Calculated properties

the reaction cyclo[CH(O)CH2CH2CHCHCH]* → chd* + O* on Ru(10-11) (chd: 1,3-cyclohexadiene) was studied in rev-vdW-DF2, where its length of the breaking O-C bond in the transition state equals 2.00 Å, its imaginary frequency of the transition state (magnitude, rigid slab) equals 376 cm-1, its transition-state net Bader charge of the adsorbate equals -0.85 e and its ZPE correction to E_a,fwd equals -0.07 eV.
O loss from cyclo[C(CO)CHCHCHCH]* to the surface, giving cyclo[C(C)CHCHCHCH]* + O*, on Rh(211) was studied in rev-vdW-DF2, where its length of the breaking O-C bond in the transition state equals 1.99 Å, its imaginary frequency of the transition state (magnitude, rigid slab) equals 368 cm-1, its transition-state net Bader charge of the adsorbate equals -1.00 e and its ZPE correction to E_a,fwd equals -0.06 eV.